non-crystalline In-Zn oxide of metal composition In:Zn = 2:1, H atom (neighbours In at 1.82 Å (which has 4 O), In at 2.10 Å (6 O); nearest O at 2.42 and 2.65 Å) at interstitial H (charge -1; as H on metal; nearest metals In at 1.8 Å, In at 2.1 Å, In at 2.7 Å, Zn at 3.1 Å and Zn at 3.4 Å) by LAK on r2SCAN geometries (remark: such values missed their lab check, which had only other elements; a learned potential made the glass; usually not the lowest form at this charge) => ²H NMR quadrupolar coupling parameter C_Q 0.042 MHz, asymmetry parameter of the nuclear quadrupole interaction 0.65
py adsorbed on a clean rhodium (111) surface (py = pyridine), associative (non-dissociative) adsorption at 1.01 nm⁻² by vdW-DF2 => shortest N-Rh bond length between adsorbate and surface 2.21 angstrom
H-covered, 2×2-reconstructed GaP(001) surface, reaction Zn(CH3)2(g) + H* → ZnCH3* + CH4(g) (exchange with a surface group; the molecule's C atom bonds to the surface group's H atom, and the rest of the molecule stays on the surface) at a surface P atom, dimers with one H each, 1.18 nm² simulation cell by ωB97M-V//r2SCAN+rVV10 (remark: not checked against measurements) => adsorption energy before reaction (negative if bound) -0.53 eV, reaction energy from separated reactants to separated products -1.11 eV, ΔE$_{rxn}$ from the separated reactants to the adsorbed products, prior to desorption -1.28 eV, desorption energy of the gas-phase product 0.17 eV
CH$_{3}$CHNC(CH$_{3}$)NC(CH$_{2}$)CH$_{3}$ on Ni-terminated δ-Ni$_{2}$Si(100), indexed with b < a < c by detailed balance with unit sticking on r2SCAN+rVV10//rev-vdW-DF2 (remark: the same calculation in rev-vdW-DF2 missed its lab check on binding energies) => base-10 logarithm of the desorption rate constant in s⁻¹ at 200 °C -15.8, base-10 logarithm of the desorption rate constant in s⁻¹ at 300 °C -9.3, base-10 logarithm of the desorption rate constant in s⁻¹ at 400 °C -4.9
α-cristobalite SiO$_{2}$(101) with OSiMe3 and OH coverages of 2.4 and 2.4 nm⁻², C atom (in C4H8O; bonded to 3 H and C) of reacted butanal (turned into C5H11O (with CH3 from the slab, on Si)), θ = 0.61 nm⁻² by HSE06 ΔSCF on r2SCAN+rVV10 geometries (remark: its lab check passed, but had no case like this; one of several forms of this termination; other products may be lower) => C 1s BE (vs. E$_{vac}$ of the adsorbate-free surface, one-point calibration to experiment) 289.86 eV
2H-MoS2 (P63/mmc) with V on 12.5% of the Mo sites (2.3×10²¹ cm⁻³), bulk layered crystal, periodic array of neutral dopants, at the undoped r2SCAN+rVV10 lattice by r2SCAN on r2SCAN+rVV10 geometries (remark: not checked against measurements) => change in the hole Fermi energy due to spin-orbit coupling (measured down from the valence band edge, rigid-band undoped host, same hole count) -0.013 eV
CsCl-type GaRh, relaxed using the r2SCAN functional by r²SCAN => Sharvin conductance per unit area through the (001) plane 0.570 ×10¹⁵ S/m², Sharvin conductance per unit area through the (110) plane 0.496 ×10¹⁵ S/m², Sharvin conductance per unit area through the (111) plane 0.512 ×10¹⁵ S/m²
F solute at the Σ3 (112)[1$\bar{1}$0] STGB in fcc Ir, 0.72 nm² per solute atom by GGA-PBEsol (remark: the same calculation in r2SCAN missed its lab check) => segregation energy at the preferred site with respect to the substitutional position in bulk Ir (negative = exothermic) -1.34 eV
H2O adsorbed on Ru(0001) precovered with 3.9 O per nm², 1.02 nm² cell by optB88-vdW//rev-vdW-DF2 (remark: the same calculation in rev-vdW-DF2 missed its lab check on clean surfaces) => ΔE$_{ads}$ (negative for stable adsorption) -0.86 eV, change in adsorbate binding energy from the clean surface (positive = weakened, negative = strengthened) -0.25 eV
O vacancy in amorphous In–Ga–O with a cation ratio In:Ga of 1:2, O site with 1 In + 2 Ga neighbours, averaged over 9 sites by HSE (remark: a learned potential made the glass; probably too shallow; leaves out levels buried in the valence band; some of its traps are shallow in r2SCAN, and may ionise in a larger cell) => filled Kohn-Sham defect level relative to the conduction band minimum, charge 0 -1.66 eV
CH2C(C)CH2 adsorbed on Al-terminated Al3Ta(110) by rev-vdW-DF2 => net atoms-in-molecules (AIM) charge of the adsorbate -2.75 e, ΔΦ upon adsorption (1 adsorbate per 1.4 nm²) 0.14 eV, ω$_{max}$ of the adsorbate (harmonic) 3030 cm-1
the reaction Ta((CH3)3CN)* → Ta(CH3C(CH2)(CH3)N)* + H* on N-terminated ε-TaN(10-11) by r2SCAN+rVV10//rev-vdW-DF2 (remark: the same calculation in rev-vdW-DF2 missed its lab check) => transition-state energy relative to the adsorbed reactant 0.31 eV
Al$_{0.75}$Sc$_{0.25}$N in the flat-layer P6_3/mmc-type hexagonal structure (planarity imposed), cation sites 12.5% occupied by Ge and 4.17% vacant for charge neutrality, relaxed lattice parameters and positions (zero stress), one Al$_{28}$Sc$_{12}$Ge$_{6}$N$_{48}$ SQS, no configurational averaging by r2SCAN+rVV10 => effective coordination number of Al 4.3, average bond distance of Al to its bonded neighbors 1.951 angstrom, effective coordination number of Ge 4.1, average bond distance of Ge to its bonded neighbors 1.912 angstrom, effective coordination number of Sc 4.7, average bond distance of Sc to its bonded neighbors 2.103 angstrom
one Bi atom on free-standing monolayer InSe with one Se vacancy in the upper face by rev-vdW-DF2 on r2SCAN+rVV10 geometries (remark: the same calculation in r2SCAN+rVV10 missed its lab check) => binding energy at the global-minimum site with respect to the free atom, positive if bound 2.49 eV, ΔE$_{min}$ (ref. adatom on pristine sheet) -2.13 eV
hydroxylated α-Al$_{2}$O$_{3}$(0001) (15.3 nm⁻² bridging OH) with 15.3 nm⁻² of the OH exchanged for Cl, reaction OH(surface) + HCl(g) → Cl(surface) + H2O(g), in-plane supercell area: 1.37 nm2 by rev-vdW-DF2//r2SCAN+rVV10 (remark: not checked against measurements; a rebuilt layer, which a real surface needn't reach) => ΔE$_{r}$ averaged over coverage from 0 to this value 0.52 eV, mean energy of reaction for raising the coverage from 10.2 per nm² to this value 0.86 eV
clean molybdenum (110) surface, reaction MoCl5 → MoCl4* + Cl* at a full inhibitor layer of butanal (bound by butanal → C4H7O* + ½ H2; 5.9 per nm²), less one molecule per cell,, 1.54 nm² periodic slab model by optB88-vdW//r2SCAN+rVV10 (remark: not checked against measurements; other bonds change too; the inhibitors move aside, over an unknown barrier) => energy of the adsorbed products relative to the separated reactants -2.21 eV
beta′-ZnAg [Pm$\bar{3}$m, #221], relaxed using the r2SCAN functional by HSE06 + Boltzmann transport with a constant mean free path (remark: the same calculation in r2SCAN missed its lab check; the mean Hall coefficient's sign depends on the scattering that is assumed) => 295 K ordinary Hall coeff. (low field, − for electrons, + for holes) 0.507 ×10⁻¹⁰ m³/C
SiH$_{3}$SiH$_{2}$SiH$_{2}$ adsorbed on the Cp-precovered, Ni/Si-terminated NiSi(111) surface (1.9 Cp/nm²), periodic surface cell of 1.54 square nanometres by rev-vdW-DF2 => net atoms-in-molecules (AIM) charge of the adsorbate -0.12 e, adsorption-induced work function shift Δφ 0.34 eV, ω$_{max}$ of the adsorbate (harmonic) 2139 cm-1
perovskite SrTiO3, (001) film clamped to the lattice of LaNiO3, space group I4cm, pseudocubic axes a ≤ b by DFT-LDA (remark: not checked against measurements; omits the quantum motion that keeps real SrTiO3 non-polar) => mean Ti polar displacement along the a axis 0.000 angstrom, mean polar displacement Δ_Ti along b 0.000 angstrom, average polar shift of Ti in the c direction 0.097 angstrom
gas-phase dissociative ionization e⁻ + AlH(tBu) → AlH + tBu⁺ + 2 e⁻ by ωB97M-V//ωB97X-D3(BJ) (remark: not checked against measurements) => thermodynamic threshold (T = 0 K) 7.89 eV
gas-phase reaction TiCl4(thf) → TiCl4 + THF, thf: tetrahydrofuran by a collision-limit estimate on PBE0-D3(BJ) (remark: not checked against measurements) => upper bound on log10(k∞/s⁻¹) at 200 °C 12.6
step in which adsorbed H$_{2}$O and adsorbed I react to give adsorbed HI and adsorbed OH on Cu(111) by optB88-vdW//rev-vdW-DF2 (remark: not checked against measurements) => reaction energy relative to isolated adsorbed species, without coadsorbate interactions 1.56 eV
amorphous In$_{2}$O$_{3}$ (a-In$_{2}$O$_{3}$), O atom (bonded to 3 In; to 4 In without the defect; 3.74 Å from the defect) at interstitial H (charge -1; as a hydroxyl; nearest metals In at 2.6 Å, In at 2.7 Å, In at 2.8 Å, In at 2.9 Å and In at 2.9 Å) by r²SCAN (remark: such values missed their lab check; a learned potential made the glass; it may ionize in a larger cell; metals trap two of the electrons, and in HSE06 such forms are almost never as stable as charge +1; includes a lasting rearrangement of the glass) => ¹⁷O quadrupolar coupling constant C_Q 2.65 MHz, asymmetry parameter of the nuclear quadrupole interaction 0.66
the reaction Ti(C2H5)Br3* + H* → TiBr3* + C2H6* on Al-terminated Al3Ti(110) by rev-vdW-DF2 => breaking Ti-C bond distance at the TS 2.30 angstrom, d(C–H) at the transition state for the incipient bond 1.59 angstrom, magnitude of the TS imaginary frequency with the slab atoms held fixed 640 cm-1, Bader charge on the adsorbate in the transition state (net) -1.54 e, ΔZPE‡ (forward) -0.02 eV
the gas-phase reaction GeHEt3 → GeEt3 + H by a collision-limit estimate on CCSD(T)//PBE0-D3(BJ) (remark: not checked against measurements) => upper bound on log10(k∞/s⁻¹) at 200 °C -22.9, upper bound on log10(k∞/s⁻¹) at 300 °C -15.9, upper bound on log10(k∞/s⁻¹) at 400 °C -11.1
gaseous MoCl(PMe3)2, name: chlorobis(trimethylphosphine)molybdenum by ωB97M-V//ωB97X-D3(BJ) => sextet energy relative to the quartet (without ZPE) 0.20 eV, ΔE$_{el}$(quartet → doublet) 0.58 eV
SiO$_{2}$ on (001)-oriented Si$_{0.75}$Ge$_{0.25}$ strained to match the silicon lattice, Si atom (bonded to 3 O at 1.62 to 1.65 Å and 1 Si at 2.59 Å; 1.3 Å from the defect's centre; 1.2 Å into the amorphous SiO2 from the interface) at an O vacancy (charge 0; 0.7 Å into the amorphous SiO2 from the interface) in a stack by HSE06 ΔSCF (remark: atoms' shifts narrowly missed their lab check; one small model of the interface; the alloy is an ordered stand-in; the frozen core made Si's shifts 12% too large in test molecules; includes this model's interface dipole) => ΔE$_{B}$(Si 2p) with respect to the mean E$_{B}$ inside the Si$_{0.75}$Ge$_{0.25}$ without the defect 2.93 eV
B20 AlPd, single-crystalline, (110) top surface, I ∥ [001], specularity parameter p = 0 at all surfaces by r2SCAN + a Boltzmann size-effect model (remark: not checked against measurements; its bulk resistivity comes from a calculation that missed its lab check; leaves out conduction by topological surface states) => line resistivity at 295 K (5 nm CD, aspect ratio 1) 47.4 micro-ohm cm, line resistivity at 295 K (10 nm CD, aspect ratio 1) 31.4 micro-ohm cm, line resistivity at 295 K (20 nm CD, aspect ratio 1) 22.5 micro-ohm cm
wurtzite BeO doped with 8.33% Zn on the cation sites, stress-free, Be$_{44}$Zn$_{4}$O$_{48}$ SQS supercell, one configuration, monodomain by HSE (remark: not checked against measurements) => piezoelectric tensor element e33 0.36 C m⁻², piezoelectric tensor element e31 -0.21 C m⁻², piezoelectric tensor element e15 -0.07 C m⁻², piezoelectric stress constant e$_{31}$,f of a clamped thin film -0.29 C m⁻²
hydroxylated (111) surface of MgO bearing 13.1 bridging OH groups per nm², following replacement of 1.1 of these groups per nm² with chlorine, reaction OH(surface) + 1/2 Cl2(g) → Cl(surface) + 1/2 O2(g) + 1/2 H2(g), in-plane supercell area: 0.92 nm2 by HSE06//r2SCAN+rVV10 (remark: not checked against measurements) => ΔE$_{r}$ averaged over coverage from 0 to this value 1.23 eV
amorphous InGaZnO$_{4}$ (a-InGaZnO$_{4}$), 12 O atoms (those within 4 Å of the defect) at an O vacancy (charge 0; the missing O was bonded to 1 In, 1 Ga and 1 Zn; nearest metals In at 1.4 Å, Ga at 1.6 Å, Zn at 2.3 Å, Zn at 2.8 Å and Zn at 3.0 Å) by r²SCAN (remark: not checked against measurements; a learned potential made the glass) => average initial-state O 1s core-level binding energy shift relative to the same atoms in the defect-free structure 0.11 eV
reaction [In(H$_{2}$O)$_{6}$]³⁺ + HPO$_{4}$²⁻ ⇌ [In(HPO$_{4}$)(H$_{2}$O)$_{5}$]⁺ + H$_{2}$O in aqueous solution, ligand, in any protonation state: phosphate by r2SCAN-D4/SMD//B3LYP-D4 with no outer waters (remark: the same calculation in ωB97M-V/SMD missed its lab check; the method's mean absolute error on like measurements is 8.8 log units) => log stability constant (log₁₀ K) at 25 °C 23.0